RbCuPaTe4 [P21/m]; r2SCAN+rVV10; plasma frequency: 2.07 eV; rms Fermi velocity: 5.67 ×10⁵ m/s; resistivity times mean free path: 67.5 ×10⁻¹⁶ Ω m²; lowest plasma frequency: 0.06 eV; highest plasma frequency: 3.58 eV; resistivity times mean free path along best axis: 22.5 ×10⁻¹⁶ Ω m²
Cs<sub>2</sub>TeBr<sub>2</sub>F<sub>4</sub> [No. 139]; r2SCAN+rVV10 shifted to the HSE06 gap; refractive index at long wavelengths: 1.78; electronic permittivity: 3.17; refractive index at 589 nm: 1.90; birefringence at long wavelengths: 0.467; birefringence at 589 nm: 0.698; onset of direct absorption at 1 per μm: 3.23 eV
CaRhBi3 [Amm2]; r2SCAN+rVV10; mean Bader basin volume (Ca): 15.1 Å³; mean Bader basin volume (Rh): 21.9 Å³; mean Bader basin volume (Bi): 33.2 Å³
SmMgGa [No. 189]; r2SCAN meta-GGA; mean Bader charge (Sm): 1.30 e; mean Bader charge (Mg): 1.34 e; mean Bader charge (Ga): -2.64 e
La6AsP2Te3 [C2/m]; r2SCAN+rVV10; elastic constant (C44): 69.1 GPa; elastic constant (C55): 32.5 GPa; elastic constant (C66): 26.6 GPa; elastic constant (C15): 20.0 GPa; elastic constant (C25): -11.7 GPa; elastic constant (C35): -9.5 GPa
CsMnRhCl<sub>6</sub> [No. 149]; r2SCAN+U+rVV10; nearest neighbours (Rh–Cl): 2.35 Å; nearest neighbours (Mn–Cl): 2.53 Å; nearest neighbours (Cs–Cl): 3.41 Å
Sr<sub>2</sub>MgIn<sub>3</sub>Sn<sub>4</sub> [No. 115]; r2SCAN meta-GGA; field gradient Vzz (Sr): -0.38 ×10²¹ V/m²; field gradient's asymmetry (Sr): 0.39; quadrupole coupling size (Sr): 2.80 MHz; highest NQR line (Sr): 0.461 MHz; field gradient Vzz (Mg): -0.17 ×10²¹ V/m²; field gradient's asymmetry (Mg): 0.00
SrIr<sub>4</sub>In<sub>2</sub>Ge<sub>4</sub> [No. 121]; r2SCAN meta-GGA; energy above hull: 0.0 meV/atom; cohesive energy: 5.15 eV/atom; density: 10.81 g/cm³; formation energy with spin-orbit coupling: -0.527 eV/atom
K<sub>2</sub>NaSmCl<sub>6</sub> [No. 14]; HSE06 hybrid DFT (remark: 4f levels left out); calculated least direct gap: 6.72 eV
Zr2CrCoIr2Al2 [P-4m2]; r2SCAN meta-GGA; mean Bader charge (Zr): 1.57 e; mean Bader charge (Cr): 0.23 e; mean Bader charge (Co): -0.54 e; mean Bader charge (Ir): -2.95 e; mean Bader charge (Al): 1.54 e
Hf<sub>3</sub>AuC [No. 221]; r2SCAN meta-GGA; field gradient Vzz (Hf): -55.1 ×10²¹ V/m²; field gradient's asymmetry (Hf): 0.00; quadrupole coupling size (Hf): 4488 MHz; highest NQR line (Hf): 962 MHz; field gradient Vzz (Au): 0.00 ×10²¹ V/m²; field gradient Vzz (C): 0.00 ×10²¹ V/m²
CaNi2P2 [P-3m1]; HSE06 hybrid DFT; calculated band gap: 0.00 eV
La3BiPO [P21/m]; r2SCAN+rVV10; elastic constant (C44): 29.0 GPa; elastic constant (C55): 22.4 GPa; elastic constant (C66): 54.7 GPa; elastic constant (C15): -1.4 GPa; elastic constant (C25): -2.7 GPa; elastic constant (C35): -2.4 GPa
C<sub>5</sub>H<sub>7</sub>AgO<sub>2</sub> [No. 14]; r2SCAN+rVV10; electrons per atom (filled shells, O 2p): 4.7; band centre from the valence band top (filled shells, O 2p): -4.09 eV
V<sub>3</sub>W<sub>6</sub>Mo [No. 2]; r2SCAN meta-GGA; nearest neighbours (V–W): 2.64 Å; nearest neighbours (W–W): 2.66 Å; nearest neighbours (V–Mo): 2.67 Å
Sc<sub>3</sub>ZrIn [No. 12]; r2SCAN meta-GGA; states at the Fermi level per eV per atom of its element (Sc 3d): 0.70; states at the Fermi level per eV per atom of its element (Zr 4d): 0.91; states at the Fermi level per eV per atom of its element (In 5s): 0.024; states at the Fermi level per eV per atom of its element (In 5p): 0.35
C<sub>6</sub>H<sub>18</sub>FeHgN<sub>4</sub>Sb<sub>2</sub>Se<sub>5</sub> [No. 2]; r2SCAN+rVV10; distance to the next valence band of its spin: 0.54 eV
Nd2Ti2O5S2 [I4/mmm]; r2SCAN meta-GGA; mean electron effective mass: 0.93 electron masses
BaCuSiTe3 [Pc]; r2SCAN+rVV10; hole mass (along a): 0.63 m_e; hole mass (along b): 2.1 m_e; hole mass (normal to the ab plane): 4.5 m_e
MgHfAs2 [R-3m]; HSE06 hybrid DFT; calculated band gap: 0.00 eV
ZrCu<sub>3</sub> [No. 59]; r2SCAN meta-GGA; formation energy: -0.13 eV per atom
UNb2O7 [Cmcm]; r2SCAN+U; colour CIELAB (L*): 49; colour CIELAB (a*): 2; colour CIELAB (b*): -1; colour CIELAB (C*): 2
YBe<sub>13</sub> [No. 226]; r2SCAN meta-GGA; interband ε2 (3 eV): 14; interband ε2 (5 eV): 11
Ni<sub>5</sub>Cu<sub>5</sub>Zn<sub>2</sub> [No. 12]; r2SCAN meta-GGA; absorption of a small sphere in water (400 to 700 nm): 18 μm²/μm³; absorption of a small sphere in water (700 to 1350 nm): 4.4 μm²/μm³